Computed values

According to r2SCAN+rVV10, the band of the antisymmetric N-H stretch of weakly hydrogen-bonded NH2 bonded to Al and Hf (one mode per cell) at the reacting site after the step N-H* + Hf(NMe2)4 → N-Hf(NMe2)3* + HNMe2 on NH2/H-terminated AlN(10-10) (one NH2 on each surface Al, one H on each surface N) (0.9 nm² surface cell) (remark: noisy force constants; the product may have lower forms) has a k∥ (Cartesian, interatomic, along the bond) of 38.3 eV/Å². At the r2SCAN+rVV10 level, the band of the antisymmetric C-H stretch of CH3 bonded to Si (4 modes per cell) at the reacting site after the step O-H* + SiMe3(NMe2) → O-SiMe2(NMe2)* + CH4 on amorphous SiO2 with 4.1 OH/nm² (1.5 nm² surface cell) (remark: one small patch, and a learned potential made the glass; noisy force constants; the product may have lower forms) shows a k∥ (Cartesian, interatomic, along the bond) of 30.2 eV/Å².